LAK on r2SCAN geometries predicts that GaAs (F-43m) with Bi on 1.56% of the As sites (3.4×10²⁰ cm⁻³) (periodic array of neutral dopants, at the undoped r2SCAN lattice, no spin-orbit coupling) (remark: not checked against measurements) has a number of delocalized host-band carriers per dopant atom of 0.00.
r²SCAN predicts that the monoclinic β polymorph of Ga2O3 (C2/m) with Ga-site Y doping (site fraction 4.17%, dopant density 1.6×10²¹/cm³) (periodically repeated neutral dopants, site with 6 O neighbors and point symmetry m, r2SCAN lattice constants of the pristine host, no SOC) (remark: not checked against measurements) has a number of delocalized host-band carriers per dopant atom of 0.00.